Simulation summary

formula; space group; case; theory; remark; isotropic ¹¹B hyperfine coupling constant [MHz]; A_dip(¹¹B) (A∥ = A_iso + 2A_dip) [MHz]
h-boron nitride; P63/mmc; N antisite on the B site (N_B), at the measured lattice, charge -1, spin 1/2, about Cs symmetry, nucleus: B with 3 N at 1.45 to 1.48 Å, 2.5 Å from the atom with the most spin, mean of 2 alike; r2SCAN on HSE06 geometries; "a lower, rearranged state exists; in a test radical the isotropic part was over 25% off the all-electron value"; 12.8; 2.40